First-principles data

## corundum (alumina), (Zn<sub>Al</sub> + Ge<sub>Al</sub>) complex, charge -1, spin 1/2, about C3 symmetry, nucleus: Al with 6 O at 1.83 to 2.00 Å, 3.46 Å from the atom with the most spin, mean of 3 alike
r²SCAN on HSE06 geometries results
remark: this charge is never the stable one; the isotropic part lacks core polarization
isotropic component of the aluminum-27 hyperfine interaction: 7.18 MHz
b(²⁷Al) = (A<sub>∥</sub> − A<sub>iso</sub>)/2: 0.57 MHz

## wurtzite aluminum nitride (P6<sub>3</sub>mc), (Mg<sub>Al</sub> + Hf<sub>Al</sub>) complex, charge -1, spin 1/2, about Cs symmetry, nucleus: Al with 4 N at 1.87 to 1.90 Å, 5.27 Å from the atom with the most spin
DD-PBE0 on HSE06 geometries results
remark: rough, as it's sensitive to the k-mesh; the isotropic part lacks core polarization
isotropic component of the aluminum-27 hyperfine interaction: 20.4 MHz
b(²⁷Al) = (A<sub>∥</sub> − A<sub>iso</sub>)/2: 0.99 MHz